Calculated properties

Ba₆AsN₃ (P6₃/m) was studied in r2SCAN, where its ΔH_f equals -0.76 eV per atom.
Within r2SCAN, Na₃AuO₂ (P4₂/mnm) is found to have a ΔH_f of -1.20 eV per atom.